DFT results

With the relaxation of a second structure type (r2SCAN+rVV10), we obtain for ZB indium arsenide a DFT energy gap change upon transition to the B1 (rock-salt) phase of -0.13 eV and a change in volume ΔV/V_0 upon conversion to the B1 (rock salt) phase of -19.5 %.

Calculations on AgBr (silver bromide) (F-43m) with the relaxation of a second structure type (r2SCAN) yield a DFT energy gap change upon transition to the B1 (rock-salt) phase of -0.24 eV and a change in volume ΔV/V_0 upon conversion to the B1 (rock salt) phase of -20.6 %.

Calculations on zinc-blende lithium iodide (F-43m) with the relaxation of a second structure type (r2SCAN) yield a DFT energy gap change upon transition to the B1 (rock-salt) phase of -0.06 eV and a change in volume ΔV/V_0 upon conversion to the B1 (rock salt) phase of -17.2 %.

With the relaxation of a second structure type (r2SCAN+rVV10), we obtain for MgTe (magnesium telluride) (P4/nmm) a DFT energy gap change upon transition to the B1 (rock-salt) phase of -1.36 eV and a change in volume ΔV/V_0 upon conversion to the B1 (rock salt) phase of -17.2 %.

Calculations on zinc-blende manganese telluride with the relaxation of a second structure type (r2SCAN+rVV10) yield a DFT energy gap change upon transition to the B1 (rock-salt) phase of -1.39 eV and a change in volume ΔV/V_0 upon conversion to the B1 (rock salt) phase of -21.2 %.

With the relaxation of a second structure type (r2SCAN+rVV10), we obtain for zinc-blende magnesium selenide (F-43m) a DFT energy gap change upon transition to the B1 (rock-salt) phase of -0.84 eV and a change in volume ΔV/V_0 upon conversion to the B1 (rock salt) phase of -22.1 %.

Calculations on wurtzite lithium bromide with the relaxation of a second structure type (r2SCAN+rVV10) yield a DFT energy gap change upon transition to the B1 (rock-salt) phase of 0.33 eV and a change in volume ΔV/V_0 upon conversion to the B1 (rock salt) phase of -17.8 %.